| crystal | space group | case | functional | remark | result |
|---|---|---|---|---|---|
| the reaction SiH(CH3)3* → SiH(CH3)2* + CH3* on Ir(111) precovered with 11.6 F per nm² | - | 1.03 nm² cell | optB88-vdW//rev-vdW-DF2 | the same calculation in rev-vdW-DF2 missed its lab check on clean surfaces' barriers; any barrier to entering the layer is left out; only an estimate, as no saddle converged | transition-state energy referenced to the vapor-phase reactant -1.60 eV |
| OH on Mo(321) with 1.2 preadsorbed C₆H₆ per nm² | - | lateral cell area: 1.67 nm² | rev-vdW-DF2 | - | closest O(ads)–Mo(surf) contact 2.08 Å; O-H bond length of the adsorbed species 0.98 Å |
| In-Zn-O in the amorphous phase (In:Zn at. ratio 1:3) | - | O atom (bonded to 1 In and 3 Zn; 3.32 Å from the defect) at interstitial H (charge +1; as a hydroxyl; nearest metals Zn at 2.3 Å, Zn at 2.4 Å, In at 2.7 Å, Zn at 2.9 Å and Zn at 3.2 Å) | HSE06 on r²SCAN geometries | such values missed their lab check; a learned potential made the glass; includes a lasting rearrangement of the glass | NQCC C_Q for ¹⁷O -2.58 MHz |
| third transition state in the aqueous cleavage of the Si-O bond of Si-OH at a corner of the cube Si8O12, whose other corners bear H (a cluster model of SiO2) by water | - | 3 further explicit waters, in pure water, associative path; at this point: 2 H transfers | ωB97M-V/SMD//B3LYP-D4 | - | Wiberg bond index of the Si–O bond to the leaving group 0.53; partial charge on the central Si from IAO population analysis 1.87 e; IAO charge on the leaving O -0.86 e |
| diamond (carbon) | - | B–Ge defect pair (B_C–Ge_C), charge 0, spin 1/2, about C3v symmetry, nucleus: C with 1 B at 1.54 Å and 3 C at 1.54 Å, 1.54 Å from the atom with the most spin, mean of 3 alike | DD-PBE0 on HSE06 geometries | - | ¹³C Fermi contact term a 0.28 MHz; b(¹³C) (where A∥ = a + 2b) 5.07 MHz; ∫(ρ↑ − ρ↓) dV over the atom's Voronoi cell 0.035 electrons |
| In-Zn-O in the amorphous phase (In:Zn at. ratio 1:2) | - | O atom (bonded to 3 Zn; 1.67 Å from the defect) at interstitial H (charge -1; as a hydroxyl; nearest metals Zn at 2.2 Å, Zn at 2.5 Å, Zn at 2.6 Å, In at 2.8 Å and In at 2.9 Å) | LAK on r²SCAN geometries | such values missed their lab check; a learned potential made the glass; it may ionize in a larger cell; metals trap two of the electrons, and in HSE06 such forms are almost never as stable as charge +1 | NQCC C_Q for ¹⁷O 4.12 MHz |
| ZrB₂ (zirconium diboride) | P6/mmm | Rh diffusion by exchange with a vacancy, Zr-substitutional, in a pair with V_Zr, rich limits at Δμi = 0 or zero vacancy formation energy, whichever is reached first, without other compounds | RPBE on r²SCAN geometries | the same calculation in r2SCAN missed its lab check; may not be converged with the cell's size; diffusion in real samples may be far faster | activation energy of diffusion with equilibrium vacancies, Zr-rich 9.13 eV; activation energy of diffusion with equilibrium vacancies, B-rich 6.14 eV |
| H₂PO₄⁻-mediated hydrolysis of the Si–O linkage in the SiO₂ model compound SiF₃-OSiH₃ under aqueous conditions | - | 3 additional explicit H₂O, etchant at 1 mol L⁻¹, associative reaction path | LC-ωPBE-D3(BJ)/SMD//B3LYP-D4 | this method missed its lab check; the change with temperature is unreliable; another of the molecules may react from a side branch more easily | log10 of the per-bond transition state theory rate in s⁻¹ at 80 °C in 1 M etchant 5.3 |
| 4H-silicon carbide | - | substitutional vanadium impurity at the Si site next to interstitial C, 4H polytype, charge 0, Cs symmetry, atom: the defect's C, with 1 C, 1 Si and 1 V as neighbours | r2SCAN | - | Einstein frequency along the stiffest axis (all other atoms fixed) 1243 cm-1; Einstein-oscillator wavenumber ν̃_E for one atom vibrating along its second-stiffest axis in an otherwise rigid lattice 734 cm-1; ν̃_E (softest axis, all other atoms fixed) 435 cm-1 |
| sapphire (alumina) | - | N–vacancy defect pair (N_O–Va_O), total magnetic moment 0 μB for q = +3 and 1 μB for q = +2, metastable configuration at q = +2 | HSE06 | it has rearranged away from the named sites; a lower electronic state was found; such energies were too low in their lab check | classical (Franck-Condon) emission energy for radiative electron capture at charge +3 2.27 eV; vertical optical ionization energy, hole to the valence band, initial charge state +3 5.84 eV |
| β-ZrF₄(100) slab | - | reaction Zr(PEt3)* + 4 F* → Zr vacancy + ZrF4(PEt3)(g) at a top Zr atom (originally bonded to 6 F), A = 1.54 nm² per surface cell | RPBE//r²SCAN+rVV10 | not checked against measurements | energy change on desorption of the etch product 0.43 eV |
| amorphous In-Ga-Zn oxide (In:Ga:Zn = 4:1:1) | - | O atom (neighbours In at 2.12 Å (which has 6 O), In at 2.14 Å (5 O), In at 2.17 Å (6 O), In at 2.29 Å (6 O)), defect-free, quenched sample 5, 1 eV broadening, energy scale calibrated to ZnO's measured peak | LAK with a full core hole on r²SCAN geometries | not checked against measurements; a learned potential made the glass | O K-edge absorption intensity at the top of peak 1 of 3 (as a cross section) 1.09 Mb; σ_abs at O K-edge peak 2 of 3 0.76 Mb; absolute height of the 3rd of 3 oxygen K-edge absorption peaks 0.89 Mb |